Calculated properties

Compound & Symmetry & Functional & Result \\
\hline
InSb₃ & No. 63 & r2SCAN+rVV10 & mean Bader basin volume (In) 24.1 Å³; mean Bader basin volume (Sb) 31.0 Å³ \\
TiNi7 & Fm-3m & r2SCAN & mean Bader basin volume (Ti) 8.8 Å³; mean Bader basin volume (Ni) 11.3 Å³ \\
KPbSnCl₅ & No. 15 & r2SCAN+rVV10 & mean Bader basin volume (K) 22.1 Å³; mean Bader basin volume (Pb) 24.5 Å³; mean Bader basin volume (Sn) 24.0 Å³; mean Bader basin volume (Cl) 34.1 Å³ \\
Gd₁₆Ir₄In₄O & No. 216 & r2SCAN & mean Bader basin volume (Gd) 22.6 Å³; mean Bader basin volume (Ir) 33.9 Å³; mean Bader basin volume (In) 34.0 Å³; mean Bader basin volume (O) 13.6 Å³ \\